Simulation summary

According to DFT-r2SCAN, heavily doped AlP (F-43m) with 1.56% substitution of Al by Si ([Si] = 3.8×10²⁰ cm⁻³) (periodic neutral impurities, r2SCAN lattice of the undoped host, spin-orbit coupling neglected) (remark: not checked against measurements) has a number of free electrons per dopant atom of 1.

At the LAK on r²SCAN geometries level, InGaZnO4 (R3m) with W on 4% of the Zn sites (4.9×10²⁰ cm⁻³) (crystal with Ga and Zn in separate layers, periodic array of neutral dopants, at the undoped r2SCAN lattice, site symmetry 3m, no spin-orbit coupling) (remark: not checked against measurements; one dopant per cell can't show mixed charge states) shows a number of free electrons per dopant atom of 2.

At the DFT-r2SCAN level, P-4m2 GaAlAs2 with 6.8×10²⁰ Se atoms/cm³ occupying 3.12% of the As positions (ordered alloy phase, periodic dopants in the neutral charge state, undoped r2SCAN lattice vectors, spin-orbit effects omitted) (remark: not checked against measurements) shows a number of free electrons per dopant atom of 1.

At the LAK on r²SCAN geometries level, rhombohedral (R3m) InGaZnO4 in which 1.56% of the O is replaced by Br ([Br] = 7.7×10²⁰ cm⁻³) (Ga and Zn each in their own layers, supercell of neutral dopants, dopant site with 1 Ga and 3 Zn nearest neighbors, lattice constants from undoped r2SCAN, SOC not included) (remark: not checked against measurements) shows a number of free electrons per dopant atom of 1.